First-principles data

orthorhombic Ag2HgSiSe4 [Pmn2_1] / PBEsol / formation energy -0.23 eV per atom
orthorhombic intermetallic CaYPt2Ga [Imm2] / r²SCAN / formation energy -1.10 eV per atom
tetragonal tantalum cobalt aluminum arsenide (Ta2Co2AlAs) [I-42d] / HSE06 / formation energy -0.39 eV per atom
monoclinic Pd2GeSe6 [C2/m] / r²SCAN (remark: doubtful: it includes the strain energy of another functional's geometry) / formation energy -0.28 eV per atom
BaPbSn2O6 [P4/mmm] / MACE-MPA-0 (machine-learned potential) / formation energy -1.92 eV per atom
rhombohedral intermetallic La2Fe17 [R-3m] / HSE06 (remark: doubtful: it includes the strain energy of another functional's geometry) / formation energy 0.22 eV per atom
CaYAu2Ga4 [Amm2] / LAK (remark: doubtful: it includes the strain energy of another functional's geometry) / formation energy -0.60 eV per atom
CdY2Cu2 [P4/mbm] / r²SCAN / formation energy -0.33 eV per atom
Pb3CdSSe3 [Cm] / PBEsol / formation energy -0.52 eV per atom
Pt4Cu3Ag2 [Imm2] / PET-OMat-S (machine-learned potential) / formation energy -0.02 eV per atom
trigonal Ge9C7 [P3m1] / r2SCAN+rVV10 / formation energy 0.76 eV per atom
orthorhombic IrTl2PO8 [Cmmm] / LDA (remark: doubtful: it includes the strain energy of another functional's geometry) / formation energy -1.23 eV per atom
hexagonal WTi2S4Se2 [P-6m2] / rev-vdW-DF2 / formation energy -1.06 eV per atom
orthorhombic intermetallic WCoNi6 [Fmmm] / HSE06 (remark: doubtful) / formation energy 0.03 eV per atom
Ag2GeSiTe4 [Fmm2] / PBEsol+D3(BJ) (remark: doubtful: it includes the strain energy of another functional's geometry) / formation energy 0.12 eV per atom
orthorhombic intermetallic Sc3Nb3Rh4In6 [Amm2] / GAM / formation energy -0.31 eV per atom